Computed values

[r²SCAN] Sc2Lu2N2O3 (Cm, no. 8): average electronic part of the relative permittivity = 5.221, mean long-wavelength refractive index = 2.285
[PBEsol] Rb4H2O2BrCl (Pm, no. 6): average electronic part of the relative permittivity = 2.548, mean long-wavelength refractive index = 1.596
[PBEsol] Rb2CsAs (Fm-3m, no. 225) (remark: doubtful): average electronic part of the relative permittivity = 7.985, mean long-wavelength refractive index = 2.826
[r²SCAN] Li3TaO4 (C2/m), +2% biaxial strain in the (001) plane: average electronic part of the relative permittivity = 3.681, mean long-wavelength refractive index = 1.919